First-principles data

monoclinic Al1 In4 P2 Sb3 (No. 5)
functional: B3LYP
calculated energy gap: 1.1 eV